We ran DFT (PBE) on alpha-FeP₄ (space group P2₁/c) and found that its formation energy is -0.41 eV/atom.